{"formula": "YGaSc4Al4N10", "sg": "C2", "xc": "PET-MAD-S 1.6+D3(BJ) (machine-learned potential)", "G_H [GPa]": 154.8, "Young's modulus (Voigt–Reuss–Hill average) [GPa]": 374.9, "largest normal-mode wavenumber at the simulation cell's Brillouin-zone center [cm-1]": 795.6, "enthalpy of mixing ΔH_mix from the C2/m end members YSc2Al2N5 and GaSc2Al2N5 [meV per atom]": -0.765, "isotropic Poisson ratio (VRH)": 0.211, "v_L (polycrystal) [km/s]": 9.375}
{"formula": "MgGa2Al2", "sg": "I4/mmm, #139", "case": "neutral magnesium vacancy, 45-atom cell", "xc": "v2-sregTM", "density of electronic states g(E) within roughly 0.4 eV on either side of the Fermi level [states/eV per atom]": 0.290}
{"formula": "YHfCo4", "sg": "F-43m, #216", "case": "calcium substitutional on yttrium, 1 in 4", "xc": "DFT (PBEsol)", "remark": "doubtful: two programs disagree under PBEsol", "M_tot per cell [Bohr magnetons]": 12.04}
{"formula": "ZnGa2SSe3", "sg": "P1", "case": "Au substituting for Zn, 1 in 5", "xc": "HSE06 hybrid DFT", "remark": "doubtful: a missing or small moment may come from starting with too little spin, or none", "theoretical largest spacing between adjacent energy levels near the Fermi level [eV]": 2.084, "theoretical HOMO-LUMO energy gap ΔE_HL [eV]": 0.000}
{"formula": "Sc3Ga2Al3P8", "sg": "Cmm2, #35", "case": "neutral scandium vacancy (site 2 of 2), 32-atom cell", "xc": "PBE0", "remark": "doubtful: the cell, or its vacuum, may be too small for this result", "theoretical largest spacing between adjacent energy levels near the Fermi level [eV]": 0.747, "theoretical HOMO-LUMO energy gap ΔE_HL [eV]": 0.000, "M_tot per cell [Bohr magnetons]": 0.000, "highest spin moment of any atom [Bohr magnetons]": 0.000}
{"formula": "Fe2Co19Pd9", "sg": "P31m, #157", "case": "close pair", "xc": "CHGNet 0.3.0 (machine-learned potential)", "defect pairing energy (negative when pairing is favourable) [eV]": 0.123}
{"formula": "CdZn4S2Te3", "sg": "R3m, #160", "case": "(11-20) slab, 8.3 Å film", "xc": "r2SCAN meta-GGA", "theoretical E_gap [eV]": 2.14}
{"formula": "CuIn4MnSe8", "sg": "R3m, #160", "case": "neutral indium vacancy (6-fold site), 28-atom cell", "xc": "DFT (PBEsol)", "average outward displacement of the defect's nearest neighbors [Å]": -0.124, "maximum atomic displacement in the host lattice [Å]": 0.968}
{"formula": "MnNi5", "sg": "Cmmm", "case": "(100) surface, 3.5 Å film", "xc": "vdW-DF-cx", "magnetic moment [μB/atom]": 1.23}
{"formula": "Nb3Ir", "sg": "Pm-3n, #223", "case": "tantalum substitutional on iridium, 1 in 8", "xc": "DFT (PBEsol)", "density of electronic states g(E) within roughly 0.4 eV on either side of the Fermi level [states/eV per atom]": 0.768}
{"formula": "TaMo3S7Te", "sg": "P3m1, #156", "case": "neutral tantalum self-interstitial, 36-atom cell, from the pure elements", "xc": "rVV10", "formation energy E_f [eV]": 1.98}
{"formula": "Sr2NbN3", "sg": "C2/c, #15", "case": "(001) slab, 6.2 Å film", "xc": "HSE06 hybrid DFT", "theoretical minimum vertical band gap [eV]": 2.405}
{"formula": "CaMg2Cu4", "case": "(100) slab, about 8 Å thick (on the ordered crystal's own axes)", "xc": "DFT (PBEsol)", "remark": "doubtful", "density of electronic states g(E) within roughly 0.2 eV on either side of the Fermi level [states/eV per atom]": 0.353}
{"formula": "V3Cr3W2", "sg": "C2, #5", "xc": "r2SCAN meta-GGA", "density of electronic states g(E) within roughly 0.4 eV on either side of the Fermi level [states/eV per atom]": 0.713, "enthalpy of mixing ΔH_mix from the Immm end members V3W and Cr3W [meV per atom]": -62.59}
{"formula": "LiNi2Cu9", "sg": "P-3m1, #164", "xc": "DFT (PBEsol)", "atomic volume [Å³/atom]": 11.1}
{"formula": "Cs3CoH6", "sg": "Fm-3m", "case": "(110) surface, 9.3 Å film", "xc": "HSE06 hybrid DFT", "VBM depth below vacuum [eV]": 4.04}
{"formula": "PuBr3", "sg": "Cmcm", "case": "sheet, 2 layers", "xc": "rVV10+SOC", "highest spin moment of any atom [Bohr magnetons]": 4.732, "magnitude of the largest atomic orbital magnetic moment [Bohr magnetons]": 2.931}
{"formula": "In2AlAs3", "sg": "C2", "case": "(100) surface, 18.9 Å film", "xc": "r2SCAN+D3(BJ)", "specific surface energy [J/m^2]": 0.83}
{"formula": "Y8Ge3PS4", "sg": "R-3m", "case": "neutral S-on-Ge antisite, 32-atom cell", "xc": "optPBE-vdW", "density of electronic states g(E) within roughly 0.4 eV on either side of the Fermi level [states/eV per atom]": 0.259}
{"formula": "Zr2PtPdGa2", "sg": "Amm2", "xc": "r2SCAN meta-GGA", "atomic volume [Å³/atom]": 17.1}
{"formula": "BaTeS3", "sg": "Pnma, #62", "case": "cesium substitutional on barium, 1 in 8", "xc": "DFT (PBEsol)", "ΔE_sub [eV]": 3.19}
{"formula": "Pd3Ag2Hg2", "sg": "C2/c, #15", "xc": "r2SCAN meta-GGA", "remark": "doubtful: the cell and its end members may not have kept one structure", "enthalpy of mixing ΔH_mix from the Immm end members Pd3Ag4 and Pd3Hg4 [meV per atom]": -38.06}
{"formula": "4Hb-TaS2", "case": "atomically thin sheet, 2 layers", "xc": "rVV10", "density of electronic states g(E) within roughly 0.2 eV on either side of the Fermi level [states/eV per atom]": 0.650}
{"formula": "rock-salt CdSe", "case": "nickel substitutional on cadmium, 1 in 16", "xc": "r2SCAN meta-GGA", "remark": "doubtful", "ΔE_sub [eV]": 1.51}